Crystal & Symmetry & Theory & Harmonic average of the effective mass of holes over crystal directions [mₑ] \\
\hline
Au2SiSe3 & Cmc21 & MVS & 0.820 \\